First-principles data

[r2SCAN+SOC] Ca2LaCu4Si4 (space group Immm), neutral Cu vacancy (3-fold site), 33-atom cell, from the pure elements (remark: doubtful: it includes the strain energy of another functional's geometry): energy of formation = 1.21 eV
[DFT-PBEsol] Zr2PtGeSi (space group C2/m): aggregate shear-wave velocity V_S = 2.893 km/s, Debye temperature from elastic constants = 373.2 K
[HSE06@PBE] ordered NaBr0.5Cl0.5 (space group P4/mmm): computed band gap E_g = 5.78 eV
[DFT-HSE06] VMo11 (001) (space group Immm), 19.8 Å thin film (remark: doubtful: it includes the strain energy of another functional's geometry): specific surface energy = 3.24 J/m^2
[DFT-r2SCAN] Zr5C4 (space group R-3m), (10-11) surface, 5.7 Å film: average DOS within approximately ±0.2 eV of the Fermi level = 0.649 states/eV per atom
[DFT-PBEsol] CaRh2GaGe (100) (space group P4/nmm), 4.1 Å thin film: average DOS within approximately ±0.2 eV of the Fermi level = 0.517 states/eV per atom
[DFT (LDA)] Ni5Al (space group Pmmn): computed band gap E_g = 0.00 eV
[DFT-r2SCAN] Fe5Co6Al, thin (001)-oriented layer, around 12 Å thick, {110} surface in the parent cubic setting, substitutional Cu on the outermost Co sites: average DOS within approximately ±0.2 eV of the Fermi level = 0.458 states/eV per atom, near-E_F spin polarization = -33.03 %, highest spin magnetic moment among all atomic sites = 3.044 μB
[DFT-HSE06] Rb2PdF6 (space group Fm-3m): computed band gap E_g = 4.78 eV
[PET-OMat-S (machine-learned potential)] Cd6SSe2Te3 (space group Pmm2), Se-site Sb, site fraction 1/4: substitutional energy = 1.80 eV
[DFT-PBEsol] Sn5Si (space group Cmc21): mean interatomic distance between tin and its 4 nearest neighbouring atoms = 2.781 Å
[SevenNet-l3i5 (machine-learned potential)] InGa2As2Sb (space group I-4m2): polycrystalline shear modulus in the Voigt-Reuss-Hill approximation = 22.05 GPa, E_Hill = 57.08 GPa, C11 = 78.65 GPa, C12 = 25.06 GPa, C13 = 35.08 GPa, C33 = 69.27 GPa
[DFT-HSE06] ordered Cs0.25Rb0.75Au (11-20) (space group R-3m), 11.5 Å thin film: average nearest-neighbor distance = 3.590 Å, film thickness (nucleus to nucleus) = 9.348 Å, minimum nearest-neighbour distance = 3.544 Å
[DFT-r2SCAN] Ta3Ni4 (100) (space group I4/mmm), 4.7 Å thin film: average DOS within approximately ±0.2 eV of the Fermi level = 1.101 states/eV per atom
[TM] Ba2CuTeO6 (space group I4/mmm), Nb substituting for Te, 1 in 4: total spin moment per cell = 5 μB, highest spin magnetic moment among all atomic sites = 0.747 μB
[HSEsol] CaCdC4N4S4 (space group C2) (remark: doubtful): CBM effective mass = 1.64 m₀
[HSE12] OsAl2 (101) (space group I4/mmm), 8.9 Å thin film (remark: doubtful): work function = 4.38 eV
[DD-r2SCANH] Sn2OF5 (space group C2/m), O-site Se, site fraction 1/4: computed largest energy gap near the Fermi level = 5.007 eV, computed energy separation between the highest filled and lowest empty states = 5.007 eV
[AM05] Pb6CdTe7 (space group I4/mmm), neutral Te vacancy (site 2 of 4), supercell of 28 atoms: computed energy separation between the highest filled and lowest empty states = 0.000 eV
[DFT-HSE06] TaFeB4 (space group P6/mmm) (remark: doubtful: it includes the strain energy of another functional's geometry): enthalpy of formation = -0.25 eV/atom
[PET-MAD-S 1.6 (machine-learned potential)] CaScSe2 (space group P4/nmm): atomic volume = 23.1 Å³ per atom
[DFT-HSE06] anti-CdI2-type Ta2C: computed band gap E_g = 0.00 eV; vs experiment: band gap = 0 eV (a metal, no gap)
[DFT-HSE06] WInO4 (space group P-3m1): lattice parameter along the a axis = 5.894 Å, c-axis lattice parameter = 7.572 Å, density ρ = 5.286 g/cc, average nearest-neighbor distance = 1.903 Å, mean interatomic distance between indium and its 6 nearest neighbouring atoms = 2.579 Å
[vdW-DF-cx] Fe3Co2Ni3 (space group P4mm): average DOS within approximately ±0.4 eV of the Fermi level = 1.185 states/eV per atom, near-E_F spin polarization = -40.31 %, highest spin magnetic moment among all atomic sites = 2.480 μB